r²SCAN run on orthorhombic ordered Zn0.25Hg0.75Te (space group Amm2, #38) finished: density = 7.248 g/cm³, mean distance to the nearest neighbour = 2.753 Å, lattice constant a = 4.563 Å, lattice constant b = 9.136 Å, lattice constant c = 12.94 Å, mean distance from the Zn site to its 4 nearest neighbours = 2.698 Å
r²SCAN run on Ta3NbC5 (space group Cm) finished: density = 10.60 g/cm³, mean distance to the nearest neighbour = 2.153 Å, lattice constant a = 9.973 Å, lattice constant b = 4.378 Å, lattice constant c = 7.053 Å, β of the conventional cell = 134.9 °
PBEsol run on cubic Cd2MnReO6 (space group Fm-3m, #225) (remark: doubtful) finished: density = 8.257 g/cm³, mean distance to the nearest neighbour = 2.074 Å, lattice constant a = 7.675 Å, mean distance from the Cd site to its 12 nearest neighbours = 2.713 Å
r²SCAN run on tetragonal Ta3TiCr2Pt2 (space group I4mm, #107) finished: density = 14.62 g/cm³, mean distance to the nearest neighbour = 2.678 Å, lattice constant a = 4.452 Å, lattice constant c = 12.43 Å, mean distance from the Cr site to its 14 nearest neighbours = 2.858 Å